With PBEsol, we obtain for Ta2Ag3Pd in Pm a mean nearest-neighbour (NN) distance of palladium for a coordination number of 10 of 2.830 angstrom and a mean nearest-neighbour (NN) distance of silver for a coordination number of 10 of 2.837 angstrom. With r2SCAN, we obtain for Sc4PdAu3Ag4 in Imm2 a mean nearest-neighbour (NN) distance of palladium for a coordination number of 10 of 2.882 angstrom.